## ZnSiO3 in Ibam, niobium substitutional on zinc, 12.5% Nb substitution
DFT (r2SCAN) results
remark: doubtful
net spin magnetization integrated over the cell: 2.901 μB